When CuSbS (space group Pnma, No. 62) is calculated with HSE06, the theoretical band gap is 0.71 eV.
As measured, ZnTiO3 (R-3) has a band gap of 3.1 eV. We ran r²SCAN on ilmenite-type ZnTiO3 (space group R-3, No. 148) and found that its theoretical band gap is 3.48 eV.